Computed values

When In4AlGaPAs5 (Cm) is calculated with HSE (remark: doubtful: it includes the strain energy of another functional's geometry), the E_mix (ref. In4Ga2PAs5 and In4Al2PAs5, both Cm) is 0.335 meV/atom.